Crystal	Symmetry	System	Functional	Remark	Result
monoclinic TiCl3	C2/c	-	rVV10	-	net moment 0.2 μB/atom
tetragonal Ag5ZrSc4(101) surface	P4/mmm	9.9-Å-thick slab	MACE-MPA-0 (machine-learned potential)	-	surface energy 1.3 J/m2
hexagonal Sn3Ir2Ti3	P-62m	tungsten on the titanium site, site fraction 1/9	LDA	doubtful: it includes the strain energy of another functional's geometry	substitution energy 2.0 eV
Ir2Pt2Ni3	C2/m	-	LDA	-	net moment 0.2 μB/atom
monoclinic AlGaBP3	Cm	neutral missing gallium atom (site 2 of 2), 36-atom cell, μ_i = μ_i(pure element)	PBEsol	-	defect formation energy 3.8 eV
AuAg2In	I-4m2	-	MS1	-	density of states within about 0.2 eV of the Fermi level 0.279 states/eV per atom; mean Fermi velocity 13.22 10⁵ m/s
SrGeP2O8	C2/c	neutral H interstitial, 48-atom cell	r2SCAN+D3(BJ)	-	net spin moment of the cell 1 μB; largest spin moment on one atom 0.247 μB
tetragonal Au2YMg(110) surface	P4/mmm	9.6-Å-thick slab	PBEsol	-	surface energy 1.0 J/m2
cubic IrSc2	Fd-3m	-	r2SCAN	-	density of states within about 0.4 eV of the Fermi level 0.766 states/eV per atom
tetragonal Au4VHf(110) surface	P4/mmm	7.4-Å-thick slab	PBEsol	-	mean distance to the nearest neighbour 2.775 Å; distance between the film's outermost nuclei 4.963 Å; shortest distance between two atoms 2.679 Å
cubic W31Li	Fm-3m	-	HSE06	-	density of states within about 0.4 eV of the Fermi level 0.321 states/eV per atom
TaMoS2Se2	P2/m	-	rVV10	without LO-TO splitting	top optical phonon 368 cm-1